DFT (r2SCAN) run on CoRhGe2 (space group Pmc2_1, #26) finished: density = 9.08 g/cm³, energy above competing phases = 25 meV/atom, cohesive energy = 4.79 eV/atom, states at Fermi level = 0.24 per eV per atom